Task: estimate the r²SCAN+U result for V₂Zn₂Cu₃CsO₁₀Cl in C2, monoclinic.
Answer: convex hull distance ΔE_hull 11 meV atom⁻¹ and mass per unit volume 4.20 g/cc

Q: What does r²SCAN+rVV10 give for Sr₂Ge₂Bi in P4/mbm, tetragonal?
A: The unscreened free-electron (Drude) plasma energy is 3.49 eV, the lowest of the three principal unscreened plasma energies is 3.29 eV, the lowest plasmon frequency is 13.13 eV, the negative of the ratio of the real to the imaginary part of the permittivity at 633 nm is 0.06, the solar absorptance of an opaque sample is 47 % and the luminous transmittance T_lum for a 10 nm thin film is 22 %.

Task: estimate the r2SCAN meta-GGA result for Cu₃Ba₂O₅ in Immm, orthorhombic (remark: metallic, and in good metals electrons carry most of the heat).
Answer: B/G 2.23, speed of sound (longitudinal) 5.22 km s⁻¹, shear sound velocity 2.77 km s⁻¹, average sound velocity 3.09 km s⁻¹, characteristic Debye temperature Θ 384 K and minimum phonon thermal conductivity 1.0 W m⁻¹ K⁻¹

Task: estimate the r²SCAN+rVV10 result for CaCsBr₃ in I4/mcm, tetragonal.
Answer: electron effective mass in the ab plane 0.51 m₀ and effective electron mass in the c direction 0.44 m₀